Simulation summary

crystal; symmetry; functional; remark; mixing energy relative to Y5Sc3As8 and Y5Sc3P8 in the R-3m structure [meV per atom]
As4P4Sc3Y5; C2/m, #12; DFT (LDA); doubtful: it includes the strain energy of another functional's geometry; 7.023